Simulation summary

Within DFT-PBEsol, the Mn1 Pd4 (001) surface [I4/m] (3.9 Å film) (remark: not the ground state) is found to have an average nearest-neighbor distance of 2.602 Å, a film thickness (nucleus to nucleus) of 1.916 Å and a minimum interatomic distance of 2.602 Å.

Within DFT (r2SCAN), the Au1 Cu1 O2 (101̄0) surface [P6₃/mmc] (5.2 Å film) is found to have an average nearest-neighbor distance of 1.925 Å, a film thickness (nucleus to nucleus) of 4.022 Å and a minimum interatomic distance of 1.898 Å.

Within DFT-PBEsol, the Al1 Fe1 Ni4 (100) surface [C2/m] (11.4 Å film) is found to have an average nearest-neighbor distance of 2.426 Å, a film thickness (nucleus to nucleus) of 9.967 Å and a minimum interatomic distance of 2.380 Å.

the B2 Ir1 Ni3 (110) surface [C2/m] (10.1 Å film) was studied in DFT (r2SCAN), where its average nearest-neighbor distance equals 2.010 Å, its film thickness (nucleus to nucleus) equals 8.720 Å and its minimum interatomic distance equals 1.940 Å.